Computed values

formula & symmetry & system & method & remark & result \\
\hline
Br adsorbed on clean InP(110), coverage 8.2 nm⁻² & - & 1.47 nm² surface cell & r2SCAN+rVV10 & a rebuilt layer, which a real surface needn't reach; from a provisional projection & average In-P back-bond ICOHP before surface modification (bonds that stay intact, surface In that receives 1 added Br) -4.33 eV; final-state average ICOHP of the unbroken back bonds to P of surface In atoms having 1 added Br neighbours -3.49 eV \\
Ti$_{5}$Si$_{3}$ & P6$_{3}$/mcm & solute Mg atoms, chemical-potential range limited by precipitation of the pure elements or by vacancies forming spontaneously, without other compounds as competing phases & RPBE on r2SCAN geometries & the same calculation in r2SCAN missed its lab check; this route is in doubt & equilibrium E$_{a}$ for Ti-vacancy-assisted diffusion from the ground-state site, Ti-rich 5.14 eV; activation energy for Ti-vacancy-mediated diffusion at equilibrium under Si-rich conditions, referenced to the most stable site 3.94 eV \\
Nb & Im$\bar{3}$m & Ir$_{i}$ migration & r²SCAN & this method missed its lab check & highest saddle-point energy relative to the substitutional solute 3.71 eV \\
Ta$_{2}$C & P$\bar{3}$m1 & O bound to the C vacancy, O in 6-fold Ta coordination & r²SCAN & not checked against measurements & binding energy of interstitial oxygen to the vacancy excluding ZPE (positive for attraction) 2.44 eV; E$_{bind}$(O_i–vacancy) incl. ZPE (attraction positive) 2.49 eV \\
ZnGaInO$_{4}$ & P2/m & Li–Ga defect pair (LiZn–GaZn), Ga and Zn ordered in rows, charge +1, spin 1/2, about C1 symmetry, nucleus: Ga with 5 O at 1.87 to 2.12 Å, 1.92 Å from the atom with the most spin & HSE06 & the sign means little, as η is near 1 & ⁶⁹Ga quadrupole coupling constant 13.4 MHz; η$_{EFG}$ 0.95 \\
the aqueous cleavage of the Si-Si bond of SiH2F-SiH3 (a cluster model of silicon) by HF with H3O⁺ & - & 3 further explicit waters, etchant at 1 mol/L, its parts already together, associative path & PBE0-D3(BJ)/SMD//B3LYP-D4 & this method missed its lab check & Gibbs free energy barrier at 25 °C (largest rise from the reactants or any preceding minimum) 119.7 kJ mol⁻¹; log10 k (Eyring, per bond, k in s⁻¹, 25 °C, 1 M preassociated etchant) -8.2 \\
the aqueous oxidation of the Ge-Si bond of Ge(SiH3)3-SiH3 (a cluster model of SiGe) by H2O2 with HF & - & 3 further explicit waters, etchant at 1 mol/L, its parts already together, multistep oxidation & PBE0-D3(BJ)/SMD//B3LYP-D4 & this method missed its lab check & free energy of the pre-reaction complex with respect to the isolated reactants at 25 °C 26.5 kJ mol⁻¹; Gibbs free energy of the intermediate (bond intact) relative to the separated reactants at 25 °C 101.3 kJ mol⁻¹; Gibbs energy of the second transition state relative to the separated reactants (Ge-O forms, Ge-Si breaks, O-O breaks and 2 H transfers, 25 °C) 105.9 kJ/mol; Gibbs free energy of the product complex relative to the separated reactants at 25 °C -371.2 kJ mol⁻¹ \\
H$_{3}$PO$_{4}$-induced splitting of Si(OSiH$_{3}$)(OH)$_{2}$-OSiH$_{3}$ (SiO$_{2}$ model cluster) at its Si–O bond under aqueous conditions & - & 6 added explicit waters, c(etchant) = 1 mol/L, associative path instead of the lowest path located & ωB97M-V/SMD//B3LYP-D4 & this method missed its lab check & Gibbs free energy barrier at 25 °C (largest rise from the reactants or any preceding minimum) 75.4 kJ mol⁻¹ \\
reaction SiH$_{2}$I$_{2}$* → SiH$_{2}$I* + I* on Si-terminated NbSi$_{2}$(10$\bar{1}$2) precovered with 3.9 N(CH$_{3}$)$_{2}$ per nm² & - & surface cell area 1.53 nm² & r2SCAN+rVV10//rev-vdW-DF2 & the same calculation in rev-vdW-DF2 missed its lab check on clean surfaces' barriers; the layer rearranges into a higher form than its reference, and a lower one may exist; only an estimate, as no saddle converged & E$_{a}$ of the reverse step, with the products adsorbed apart as the reference 1.83 eV \\
anatase TiO2 & I41/amd & Cr on Ti's site, charge +1, spin 1/2, about Cs symmetry, nucleus: O with 1 Cr at 1.78 Å and 2 Ti at 2.02 to 2.03 Å, 1.78 Å from the atom with the most spin & HSE06 & - & isotropic hyperfine interaction with the oxygen-17 nucleus 4.84 MHz; electron–nuclear dipolar coupling constant T for ¹⁷O (A∥ = A$_{iso}$ + 2T) -8.11 MHz; oxygen-17 quadrupole coupling constant (QCC) -2.25 MHz; η$_{EFG}$ 0.12; ∫(ρ↑ − ρ↓) dV over the atom's Voronoi cell -0.031 electrons; s-orbital spin population in the atom's PAW sphere -0.001 electrons \\
diamond cubic Si & Fd-3m & C on Si's site next to Sb on Si's site, net spin 1 μB at charge 0 and 0 μB at charge -1 & HISS & such barriers missed their lab check, and real ones can be far lower & classical electron-capture energy barrier from the crossing of the configuration-coordinate curves, initial charge 0 0.03 eV; Marcus activation energy for electron capture by the defect in charge state 0 0.03 eV; hole capture barrier from Marcus theory (initial charge state -1) 1.76 eV \\
short-circuited metal-insulator-metal stack of Rh(110), monoclinic P21/c HfO$_{2}$(001) and Rh(110) & - & 8-cation-plane film at the polar phase's lattice, twofold axis a ∥ the polar phase's long axis, fcc Rh strained to fit the film, abrupt single-domain & r2SCAN+rVV10 & not checked against measurements & change in the capacitor's total energy on going from the polar film to this phase -38 meV per formula unit; interface-and-field contribution to the energy relative to the polar capacitor 0.01 J m-2 \\